InGaZnO4 with an amorphous structure, In atom (neighbours O at 2.02, 2.05, 2.08, 2.32 and 2.33 Å; nearest metal Ga at 3.13 Å; 5.38 Å from the defect) at an O vacancy (charge +1; the missing O was bonded to 1 Ga and 2 Zn; nearest metals Zn at 1.8 Å, Zn at 2.6 Å, Ga at 3.5 Å, Zn at 3.6 Å and Zn at 3.6 Å)
functional: LAK on r2SCAN geometries
remark: a learned potential made the glass; it may ionize in a larger cell; this form is never the stable one in HSE06
s-orbital spin population in the atom's PAW sphere: 0.001 electrons
p component of the local spin magnetization in the PAW sphere: 0.000 electrons
d component of the site-projected spin magnetisation (PAW sphere): 0.000 electrons